DFT results

[r2SCAN+rVV10] bare Ru(0001) surface, bis(acetylacetonato)dicarbonylruthenium adsorbed on a full inhibitor layer of acetic acid (bound by AcOH → C2H3O2* + ½ H2; 7.6 per nm²), less one molecule per cell,, 1.57 nm² supercell (remark: not checked against measurements): molecular adsorption energy (negative if bound) = -0.95 eV
[rev-vdW-DF2//r2SCAN+rVV10] bare TiN(100), Mo(CO)6 adsorbed on a full inhibitor layer of N,N-dimethylaniline (bound by PhNMe2 → C8H10N* + ½ H2; 2.2 per nm²), less one molecule per cell,, 1.78 nm² cell (remark: not checked against measurements; its electronic state is in doubt): molecular adsorption energy (negative if bound) = -1.16 eV
[r2SCAN+rVV10] hydroxylated monoclinic HfO2(-111), with 2.3 terminal OH and 2.3 bridging OH per nm², MoCl5 adsorbed on a full inhibitor layer of aniline (bound by aniline + OH* → C6H6N* + H2O; 4.6 per nm²), 1.31 nm² cell (remark: not checked against measurements): molecular adsorption energy (negative if bound) = -0.68 eV
[optB88-vdW//r2SCAN+rVV10] amorphous SiO2 with 4.1 Si-CH3 groups/nm², bis(ethylbenzene)molybdenum adsorbed, 1.45 nm² supercell (remark: not checked against measurements; one patch of a glass that a learned potential made; the slab may have a lower form): molecular adsorption energy (negative if bound) = -0.96 eV
[r2SCAN+rVV10] bare W(110), bis(acetylacetonato)dioxomolybdenum adsorbed on a full inhibitor layer of acetylacetone (enol) (bound by Hacac → C5H7O2* + ½ H2; 2.7 per nm²), 1.48 nm² cell (remark: not checked against measurements): molecular adsorption energy (negative if bound) = -0.92 eV